First-principles data

With HSE12s+SOC, we obtain for a (100)-oriented slab of Pd₄SrSi₄ (about 8 Å thick, orientation given in the ordered crystal's axes, with platinum in place of the outermost palladium) a workfunction of 4.4 eV.

With PBEsol, we obtain for Ta-site Nb (15-fold site) in rhombohedral Ni₆Ta₇ [R-3m] (site fraction 1/28) a density of states N(E) averaged over approximately EF ± 0.4 eV of 0.929 states/eV per atom.